First-principles data

gallium(010)/ML hafnium diselenide junction | r2SCAN+rVV10 | unrelaxed work of separation: 0.631 J/m² | spacing: 2.565 Å | work function of the contact: 4.785 eV | change of vacuum level on adding the sheet: 0.043 eV